{"compound": "CoRu₂Sb", "space_group": "P4/mmm", "method": "DFT (PBEsol)", "remark": "not the ground state", "volume [Å³/atom]": 14}